Simulation summary

Crystal, Case, Method, Remark, Mean q_B(Hf) [e]
tetragonal (P42/nmc) HfO2 with Cr on 12.5% of the cation sites and compensating vacancies on 3.12% of the O sites, "stress-free, one quasi-random Hf28Cr4O62 cell", r²SCAN+rVV10, "the tetragonal cell is distorted, and is tetragonal only on average", 2.73